Computed values

| crystal | case | theory | remark | change in adsorption energy from the clean surface (positive if weaker) [eV] |
|---|---|---|---|---|
| RhCl(CO)₂ on Rh(211) with 5.6 preadsorbed Cl atoms per nm² | simulation cell of 1.07 nm² in the surface plane | RPBE//rev-vdW-DF2 | the same calculation in rev-vdW-DF2 missed its lab check on clean surfaces; the layer rearranges into a higher form than its reference, and a lower one may exist; an adsorbed state may be short-lived; it may split as it lands | 1.68 |
| Zn(C₂H₅)₂ on Mo(110) with 5.3 preadsorbed Br atoms per nm² | simulation cell of 1.12 nm² in the surface plane | rev-vdW-DF2 | this method missed its lab check on clean surfaces; the layer rearranges into a higher form than its reference, and a lower one may exist; an adsorbed state may be short-lived; it may split as it lands | 0.53 |
| atomic H coadsorbed with acetylacetonate on Ir(211) (acac preadsorbed at 2.2 per nm²) | 1.82 nm² cell, acac: acetylacetonate | optB88-vdW//rev-vdW-DF2 | the same calculation in rev-vdW-DF2 missed its lab check on clean surfaces; the clean surface's cell may differ in width | 0.31 |
| CH₂* on dmpd-precovered Ru(0001) (1.3 dmpd/nm²) | 1.59 nm² cell, dmpd: 2,4-dimethylpentadienyl | RPBE//rev-vdW-DF2 | the same calculation in rev-vdW-DF2 missed its lab check on clean surfaces; the clean surface's cell may differ in width | 0.04 |